Task: estimate the r2SCAN on HSE06 geometries result for beryllium substituting for silicon (Be_Si) in 3C-SiC (F-43m, cubic) (3C polytype, charge -1, spin 1/2, about C3v symmetry, nucleus: C with 1 Be at 1.82 Å and 3 Si at 1.85 to 1.86 Å, 3.22 Å from the atom with the most spin, mean of 3 alike) (remark: in a test radical the isotropic part was over 25% off the all-electron value).
Answer: isotropic ¹³C hyperfine coupling constant 12.3 MHz and b(¹³C) (where A∥ = a + 2b) 4.35 MHz